crystal  symmetry  method  formation energy [eV/atom]  observed
Ag$_2$CdSnS$_4$  I-42m  r2SCAN+rVV10  -0.4  Ag2CdSnS4 (phase not stated): formation enthalpy -383.3 kJ/mol, or -0.4966 eV/atom (298 K)